Within r2SCAN on r2SCAN+rVV10 geometries, a surface Co atom (bonded to 9 Co, and to S of the adsorbate; 0.1 Å above the adsorbate-free surface's top heavy atom; one of 3 alike) beside reacted SF4 (split into F2S (on Co) and 2 × F (on Co)) on bare (0001)-oriented cobalt surface (adsorbate coverage of 1.19 per nm²) (remark: other products may be lower) is found to have a Bader charge on Co in the ground state of 0.02 e, a q_Bader(Co) with the core hole (hole charge included) of -0.06 e, a ground-state local spin moment of Co of 1.48 μ_B, a spin magnetic moment localised on the cobalt site with the core-level vacancy present of 0.36 μ_B and a spread of initial-state Co 2p3/2 binding-energy shifts over like sites (maximum minus minimum) of 0.07 eV.
Vacancy-assisted Co migration in cubic ScAl (Pm3̄m, No. 221) (substituting for Sc, as a complex with a vacant Sc site) was studied in DFT-r2SCAN, where its QTAIM charge of Co in the ground-state configuration equals -1.98 e, its μ(Co) in the lowest-energy state equals 1.28 μ_B, its defect relaxation volume in the ground state equals -21.2 Å3 and its d_min(Co-Al) in the lowest-energy configuration equals 2.55 angstrom.
interstitially incorporated Co in amorphous La₂O₃ (charge state 0, averaged over the lowest-energy site in each cell) was studied in DFT-r2SCAN (remark: a learned potential made the glass; charge or spin leaves the guest in some cells), where its QTAIM charge of Co equals 0.17 e and its net magnetic moment (spin) equals 1.7 μ_B.
interstitially incorporated Co in amorphous GeSe (charge state +2, averaged over the lowest-energy site in each cell) was studied in DFT-r2SCAN (remark: a learned potential made the glass), where its QTAIM charge of Co equals 0.31 e and its net magnetic moment (spin) equals 1 μ_B.
Within r2SCAN on r2SCAN+rVV10 geometries, a Co atom (bonded to 7 C, and to Ga of the surface) of intact adsorbed CoCp(CO)2 on bare GaN(101̄0) surface (adsorbate coverage of 1.01 per nm²) is found to have a Bader charge on Co in the ground state of 0.48 e, a q_Bader(Co) with the core hole (hole charge included) of 0.36 e and a gain in QTAIM electron population of the adsorbate due to the core hole (exaggerates the charge transfer) of 0.43.